First-principles data

With PBEsol, we obtain for a neutral Ni antisite on the Ru site (NiRu) in Ni$_{2}$RuW (P4/mmm) (vs. pure elements, 32 atoms/cell) a formation enthalpy of 0.4 eV.